Calculated properties

Compound & Space group & Case & expt. & Method & Remark & Electron affinity [eV] \\
\hline
Ta2O5 & Pmmn & (010) surface, 19.5 Å film & Ta2O5 (phase not stated): electron affinity 3.3 eV & PBE & - & 4.53 \\
wurtzite InP (10$\bar{1}$0) & P6$_3$mc & 14.6 Å film & InP (F-43m): electron affinity 4.4 eV (approximate value) & PBE & - & 4.29 \\
Y3Sc2InN6 & - & (010) film, about 7 Å thick ({110} on the underlying tetragonal axes), with Al for the outermost Y & - & AM05 & - & 4.40 \\
PtPdSe2Te2 & - & sheet & - & r2SCAN & doubtful & 3.76 \\